Calculated properties

K6O2S (space group P-31m), P = 1.5 GPa / PET-OMat-S (machine-learned potential) / lowest zone-center optical phonon frequency (negative if imaginary): 30.32 cm⁻¹
Si2CN4 (space group Aea2), -0.5% biaxial strain parallel to (001) / r2SCAN+D4 / lowest zone-center optical phonon frequency (negative if imaginary): 87.18 cm⁻¹ / mean clamped-ion dielectric constant: 3.349 / n∞ (orientational average): 1.830
geikielite (MgTiO3), under uniaxial strain of -2.4% in the [1-100] direction / DFT (r2SCAN) / lowest zone-center optical phonon frequency (negative if imaginary): 226.4 cm⁻¹ / mean clamped-ion dielectric constant: 4.375 / n∞ (orientational average): 2.092 [measured: unstrained MgTiO3 (geikielite (hexagonal), R-3): refractive index = 2.19 (mean index)]
intermetallic V2Sn (space group I4/mmm) / GAM / lowest zone-center optical phonon frequency (negative if imaginary): 199.1 cm⁻¹
Ba2IrH5 (barium iridium hydride) (space group I4mm) / hybrid DFT (HSE06) / lowest zone-center optical phonon frequency (negative if imaginary): 87.71 cm⁻¹
Ce3P4 (cerium phosphide) (space group R-3m) / DFT (PBEsol) / lowest zone-center optical phonon frequency (negative if imaginary): 78.28 cm⁻¹
InGa2AlSb4 (space group P3m1) / PET-MAD-S 1.6 (machine-learned potential) / lowest zone-center optical phonon frequency (negative if imaginary): 33.16 cm⁻¹ / direction-averaged lattice contribution to the thermal conductivity at 300 K: 14.34 W/m·K / κL (⊥ c, 300 K): 16.63 W/m·K / lattice thermal conductivity in the c direction at 300 K: 9.753 W/m·K / lattice thermal conductivity (κxx + κyy + κzz)/3 at 300 K with one isotope per element: 14.51 W/m·K
intermetallic YZn2Ga2 (space group I4/mmm), P = 3 GPa / DFT (PBEsol) / lowest zone-center optical phonon frequency (negative if imaginary): 81.59 cm⁻¹
β-Sn (space group I41/amd), +2% biaxial strain parallel to (110) / DFT (r2SCAN) / lowest zone-center optical phonon frequency (negative if imaginary): 49.29 cm⁻¹
Zn6S5Te (space group Cm), under uniaxial strain of +2% in the [010] direction / DFT (r2SCAN) / lowest zone-center optical phonon frequency (negative if imaginary): 50.10 cm⁻¹
TaRuNiCu (space group Pmmm) / hybrid DFT (HSE06) / lowest zone-center optical phonon frequency (negative if imaginary): 130.7 cm⁻¹
GeCu2O4 (space group Fddd) / HISS / lowest zone-center optical phonon frequency (negative if imaginary): 122.0 cm⁻¹
Rb2CdCl4 (space group I4/mmm) / DFT (r2SCAN) / lowest zone-center optical phonon frequency (negative if imaginary): 40.84 cm⁻¹ / mean clamped-ion dielectric constant: 2.636 / n∞ (orientational average): 1.624 / refractive index difference ne − no: -0.024
intermetallic Ti4Pd (space group I4/mmm) / EAM (force field) (remark: doubtful: it relaxed to a cell whose proportions differ from the given one's by over 8%) / lowest zone-center optical phonon frequency (negative if imaginary): 131.1 cm⁻¹
intermetallic MoCo4Al3 (space group P4/mmm) / DFT (r2SCAN) / lowest zone-center optical phonon frequency (negative if imaginary): 180.7 cm⁻¹
Sr4SSe3 (space group P4/mmm) / DFT (PBEsol) / lowest zone-center optical phonon frequency (negative if imaginary): 50.18 cm⁻¹ / mean clamped-ion dielectric constant: 5.282 / mean coefficient of linear thermal expansion at T = 300 K: 14.46 ×10⁻⁶ K⁻¹ / basal-plane linear expansion coefficient α⊥ at 300 K: 15.09 ×10⁻⁶ K⁻¹ / c-axis coefficient of thermal expansion (CTE) at 300 K: 13.18 ×10⁻⁶ K⁻¹ / mean Gruneisen parameter ⟨γ⟩ (300 K): 1.477
HfZrGe2O8 (space group Cm), P = 15 GPa / DFT (PBEsol) / lowest zone-center optical phonon frequency (negative if imaginary): 81.09 cm⁻¹ / mean clamped-ion dielectric constant: 4.171 / n∞ (orientational average): 2.042
Mg2SO (space group Cmmm), sheared by +3.6% between the [010] and [100] axes / DFT (PBEsol) / lowest zone-center optical phonon frequency (negative if imaginary): 53.76 cm⁻¹ / mean clamped-ion dielectric constant: 3.770 / n∞ (orientational average): 1.942
Mg2Pd3Si (magnesium palladium silicide) (space group R-3m) / DFT (PBEsol) / lowest zone-center optical phonon frequency (negative if imaginary): -33.71 cm⁻¹
intermetallic VIr3 (space group Pm-3m) / SevenNet-l3i5 (machine-learned potential) / lowest zone-center optical phonon frequency (negative if imaginary): 92.43 cm⁻¹
HfTa2Pt2S10 (hafnium tantalum platinum sulfide) (space group C2/m), biaxially strained by +1.5% in the (100) plane, cell otherwise fixed / rVV10 / lowest zone-center optical phonon frequency (negative if imaginary): 42.35 cm⁻¹
Au2GeSTe2 (space group P3m1) / DFT (PBEsol) / lowest zone-center optical phonon frequency (negative if imaginary): -110.2 cm⁻¹
Al5PAs3Sb (space group R3m) / DFT (r2SCAN) / lowest zone-center optical phonon frequency (negative if imaginary): 48.27 cm⁻¹
intermetallic Fe2Co (space group P-3m1), +3% biaxial strain parallel to (0001) / DFT (r2SCAN) / lowest zone-center optical phonon frequency (negative if imaginary): 195.2 cm⁻¹